According to r2SCAN, NbCo intermetallic (Cmcm) has a dNN(Nb–Co) of 2.57 angstrom.
According to r2SCAN+rVV10, Ba4AlP4 (P42/nmc) has a saturation magnetisation μ_0M_s of 0.036 T and a P(EF) of -68 %.
At the r2SCAN level, Y2MgIr2 intermetallic (Immm) shows a Vzz(Y) of -6.25 ×10²¹ V/m², an yttrium electric field gradient (EFG) asymmetry parameter of 0.24, a Vzz(Mg) of 3.46 ×10²¹ V/m², a magnesium electric field gradient (EFG) asymmetry parameter of 0.53, a magnitude of the Mg quadrupole coupling constant of 16.7 MHz and a highest Mg NQR frequency of 4.76 MHz.
At the r2SCAN level, Pt4Cu3 intermetallic (C2/m) shows a cell volume per atom of 14 Å³ per atom.
According to r2SCAN, YMg3Pt2 intermetallic (Pmc2_1) has a spectral width of the hyperbolic regime of 0.00 eV and a mean imaginary part of the interband dielectric function from 800 to 2500 nm of 39.
According to r2SCAN, Rb2KZrOF5 (I4mm) has an E_form of -3.3 eV atom⁻¹.
According to r2SCAN, Sc6Ge2P3Se (C2/m) has a λ_dip (reflectance) of 560 nm and a reflectance at the dip minimum of 38 %.
At the r2SCAN+rVV10 shifted to the HSE06 gap level, Pb2Pt3O8 (lead platinum oxide) (C2/m) shows a zero-frequency electronic refractive index of 2.55, an optical permittivity ε_opt of 6.51, an index of refraction n for 589 nm light of 2.82, a long-wavelength birefringence of 0.176, a birefringence (λ = 589 nm) of 0.269 and a direct-transition absorption onset at α = 1 × 10⁴ cm⁻¹ of 2.42 eV.
At the r2SCAN+U+rVV10 level, RbAgMnCl4 (P21/m) shows a cell volume per atom of 27 Å³ per atom.
At the r2SCAN level, Y2Pt5Cu5 intermetallic (Pmmm) shows a ratio of absorption cross-section to particle volume for a small sphere suspended in water at wavelengths of 400 to 700 nm of 15 μm²/μm³ and a ratio of absorption cross-section to particle volume for a small sphere suspended in water at wavelengths of 700 to 1350 nm of 4.4 μm²/μm³.
At the r2SCAN level, LiLa(CN2)2 (P2_1/m) shows an elastic constant C11 of 117 GPa, an elastic constant C12 of 62.7 GPa, an elastic constant C13 of 46.2 GPa, an elastic constant C22 of 127 GPa, an elastic constant C23 of 55.5 GPa and an elastic constant C33 of 172 GPa.
According to r2SCAN+U, Ac3Cu2RuO9 (actinium copper ruthenium oxide) (C2/m) has a dNN(Cu–O) of 1.91 angstrom, a dNN(Ru–O) of 1.94 angstrom and a dNN(Ac–O) of 2.64 angstrom.